Computed values

Calculations on GeSi3O8 (space group P321) (P321 ordering, 50% unlike pairs) with DFT (PBE) yield a relative energy E_rel (reference: P3 ordering) of 0.049 meV per atom.